DFT results

Q: What does RPBE on r2SCAN geometries give for the recoil ejection of NH from the surface of a-Si2N2O bearing 1.7 NH2, 3.4 OH and 3.4 NH per nm² (T = 0 K, supercell area 1.18 nm², outward normal recoil of the whole NH species, with its N atom 1.94 Å deeper than the topmost atom and 2 N–Si bonds to the surface) (remark: not checked against measurements; a learned potential made the glass)?
A: The unrelaxed binding energy of NH (cost of removal as a neutral unit, all atoms fixed) is 6.73 eV.

Task: estimate the r²SCAN result for interstitial H (charge -1) in amorphous In-Ga-Zn-O (In:Ga:Zn = 5:1:3) (remark: not checked against measurements; a learned potential made the glass; without the cell's charged background, about 0.2 eV higher per unit of positive charge; with the core hole its sign may differ; some sites include a lasting rearrangement of the glass; most sites probably have a lower form).
Answer: initial-state O 1s BE shift (avg. over O within 4 Å of the defect vs. same atoms without it, avg. of 24 sites) -0.10 eV, initial-state O 1s BE shift (avg. over O within 4 Å of the defect vs. same atoms without it, min. of 24 sites) -0.27 eV and defect-induced change in the average initial-state 1s binding energy of the same oxygen atoms within 4 Å of the defect (maximum across 24 sites) 0.05 eV

Task: estimate the DD-PBE0 on HSE06 geometries result for Lu on Hf's site next to Lu on Hf's site in monoclinic HfO2 in P21/c (charge -1, spin 1/2, about C1 symmetry, nucleus: Lu with 7 O at 2.16 to 2.29 Å, part of the defect, 2.23 Å from the atom with the most spin) (remark: this charge is never the stable one).
Answer: ∫(ρ↑ − ρ↓) dV over the atom's Voronoi cell -0.001 electrons

Q: What does r²SCAN give for a Nb substitutional on Si (Nb_Si) in zincblende SiGe (ordered alloy, ground-state structure in each charge state) (remark: not checked against measurements)?
A: The isotropic elastic dipole in charge state -1 with the Fermi level at the VBM (positive for lattice expansion) is 5.9 eV.

Task: estimate the ωB97M-V//ωB97X-D3(BJ) result for the gas-phase ligand exchange Hf(N(CH3)2)3Cp + AlCl3 → Hf(N(CH3)2)3Cl + AlCpCl2.
Answer: κ_Eckart (highest TS, 100 °C) 1, κ_Eckart (highest TS, 200 °C) 1, κ_Eckart (highest TS, 300 °C) 1 and κ_Eckart (highest TS, 400 °C) 1

Task: estimate the r2SCAN ΔSCF on r2SCAN+rVV10 geometries result for a surface Cu atom (bonded to 8 Cu, and to N of the adsorbate; 0.1 Å above the adsorbate-free surface's top heavy atom) beside intact adsorbed aniline on clean Cu(100) surface (adsorbed at a surface density of 0.99 × 10¹⁴ per cm²) (remark: its lab check passed, but had no case like this).
Answer: Cu 2p3/2 BE (vs. EF, one-point calibration to experiment) 932.49 eV, Cu 2p3/2 binding energy shift relative to the substrate peak -0.31 eV, Cu 2p3/2 initial-state shift vs. the substrate line -0.48 eV and final-state contribution to the Cu 2p3/2 core-level shift relative to the substrate peak 0.17 eV

Q: What does RPBE on r2SCAN geometries give for the As knock-on in InGaAs2 (CuAu-ordered zinc blende, struck atom bonded to 2 Ga and 2 In, 144-atom supercell at 0 K, kick about 3° off [1-1-1] and 66° off the nearest bond, aimed 2.3 Å wide of the As atom 3.7 Å ahead, single trajectory following a 10.9 eV recoil) (remark: not checked against measurements)?
A: The maximum potential energy along the trajectory relative to the perfect crystal is 8.24 eV.

Q: What does r2SCAN+rVV10 give for a parallel bilayer of CdI2-type ZnBr2 on SnSe2 with its upper layer shifted 1/6 of the cell's long diagonal from AbC CaB stacking (ABC notation read from the bottom, anion planes capitalized, common strained lattice, AbC AbC reached at 1/3) (remark: not checked against measurements)?
A: The E_rel (reference: AbC AbC stacking) is 38.70 meV per unit cell, the interlayer gap Δz between the interfacial atomic planes is 3.612 Å and the potential step (top vacuum minus bottom vacuum) is 62.3 mV.

Q: What does r²SCAN give for an In atom (bonded to 5 O at 2.05 to 2.40 Å) in indium zinc oxide (amorphous, 2 In per 1 Zn) (quenched, defect-free, sample ID 5) (remark: such values missed their lab check, which had only other elements; a learned potential made the glass)?
A: The ¹¹⁵In C_Q is 376 MHz and the quadrupolar asymmetry is 0.47.

Q: What does r2SCAN+rVV10//rev-vdW-DF2 give for the elementary step cyclo[CH2CH2CH2CH2CH2CH2CH2CH2]* → cyclo[CH2CH2CH2CH2CH2CH2CH2CH]* + H* on the Rh(100) surface (remark: not checked against measurements)?
A: The energy of reaction with all species adsorbed separately is -0.12 eV.

Task: estimate the r²SCAN result for a Ga atom (bonded to 4 O; 3.07 Å from the defect) at an O vacancy with one H 2.2 Å away (charge -1; as H on metal; the missing O was bonded to 2 Ga and 1 Zn; the metals nearest to the vacant site are Ga at 1.4 Å, Ga at 1.6 Å, Zn at 2.4 Å, Ga at 2.7 Å and Zn at 3.1 Å) in gallium zinc oxide (amorphous, 5 Ga per 1 Zn) (remark: not checked against measurements; a learned potential made the glass; metals trap two of the electrons; without the cell's charged background, about 0.2 eV higher per unit of positive charge; with the core hole its sign may differ).
Answer: ΔEB(Ga 1s, initial state) with respect to the pristine-film Ga average 0.27 eV and initial-state ΔBE(Ga 1s) vs. the same atom without the defect -0.10 eV

Q: What does RPBE//r2SCAN+rVV10 give for the reaction PHC(CH3)3* → PC(CH3)3* + H* (decomposition of an adsorbed fragment; the group's H moves to a surface Ge atom that is bonded to its site, and its P atom bonds to a surface Ge atom that is bonded to its site) at neighbouring atoms of two dimers in one row (Ge-PHC(CH3)3 and Ge-H) on otherwise clean Ge(001)-(2×1) surface (surface supercell of 2.56 nm²) (remark: not checked against measurements)?
A: The energy change of the reaction is 0.36 eV and the energy of reaction to the product, lowest-energy site found is 0.31 eV.